Calculated properties

## Hhfac adsorbed on Al/Cu-terminated θ-CuAl2(101), Hhfac: hexafluoroacetylacetone (enol)
RPBE//rev-vdW-DF2 results
remark: the same calculation in rev-vdW-DF2 missed its lab check
adsorption energy ΔE_ads (exothermic negative): -0.43 eV
reaction energy of formation from gaseous H2O, CH4, HF and H2: 10.90 eV

## SiMe3(NMe2) adsorbed on 4H-SiC(000-1), with one H on each top C atom, coverage 1.02 per nm², intact
r2SCAN+rVV10 results
remark: not checked against measurements
adsorbate binding energy E_b (more negative = stronger binding): -0.50 eV